DFT results

Calculations on In5AlNP5 [Cm] with LDA yield a computed gap between the highest occupied and lowest unoccupied levels of 0.000 eV.
With r²SCAN50, we obtain for Mg3Cd3S5Se [Pm] a computed largest energy gap near the Fermi level of 5.050 eV and a computed gap between the highest occupied and lowest unoccupied levels of 5.050 eV.
Calculations on a gallium-on-zinc substitution in ZnBr₂ [I-42d, #122] (1-in-10 replacement) with PBEsol yield a substitution energy of 1.3 eV.
With r²SCAN+D3(BJ), we obtain for a nanosheet of ordered W₀.₆Mo₀.₄S₁.₂Se₀.₈ [Cm, #8] (2-layer stack) an electron effective mass of 0.40 m₀.
With PBEsol, we obtain for a gallium-on-iron substitution in α-FeBiO₃ (1-in-8 replacement) a substitution energy of -1.3 eV.
Calculations on the (001) surface of GaTaO4 [C2/m] (19.1 Å film) with PBEsol yield a γ_surf of 0.5 J m-2.
Calculations on a (010)-oriented slab of ordered GaP₀.₅As₀.₅ (t_film ≈ 14 Å, surface ∥ parent {11-20}_hex, N replacing the outermost As) with PBEsol+D3 yield a VBM depth below vacuum of 4.4 eV.
With SCAN+rVV10, we obtain for PtY₈P₃Te₄ [R-3m, #166] (remark: doubtful: it includes the strain energy of another functional's geometry) an E_f of -1.7 eV atom⁻¹.
With r2SCAN, we obtain for a bismuth-on-germanium substitution (5-fold site) in Pd₄La₃Ge₄ [C2/m, #12] (1-in-12 replacement) a substitution energy of 0.6 eV.
With HSE06+D3, we obtain for a nanosheet of Ag₂TeI₆ [P-31m, #162] (2-layer stack) an E_vac − E_CBM of 4.2 eV.
With HSEsol, we obtain for Bi3Te4 [R-3m] (remark: doubtful) a mean density of states in a window of roughly ±0.2 eV centred on EF of 0.415 states/eV per atom.
With LDA, we obtain for the (1 1 0) surface plane of ordered In₀.₆Ga₀.₄Te [I4/mmm, #139] (film thickness 9.1 Å) (remark: doubtful: it includes the strain energy of another functional's geometry) a γ_surf of 0.4 J m-2.
With PET-OMAD-S (machine-learned potential), we obtain for BiNa₂Cs [P-3m1, #164] a lowest q = 0 optical phonon frequency ν_opt (minus sign if imaginary) of 27.54 cm^-1.
With PBEsol+D3(BJ), we obtain for the (0 1 0) surface plane of PbCs₂SbH [P2₁/m, #11] (film thickness 13.9 Å) (remark: doubtful: the gap is so narrow that the bands may be crossed or inverted) a computed direct gap Eg,dir of 0.083 eV.
With LDA, we obtain for Cd substituting for Mg in geikielite (MgTiO3) [R-3] (1 in 8) a computed largest energy gap near the Fermi level of 3.341 eV and a computed gap between the highest occupied and lowest unoccupied levels of 3.341 eV. Measurements on undoped MgTiO3 (R-3) find a band gap of 3.7 eV (298 K).
Calculations on a neutral Ni vacancy in Pd4Ni [R-3m] (35-atom cell) with PBEsol yield a mean density of states in a window of roughly ±0.4 eV centred on EF of 1.543 states/eV per atom, a spin polarization near EF of -27.96 %, a total spin moment per cell of 12.99 μB and a maximum local spin moment of 0.936 μB.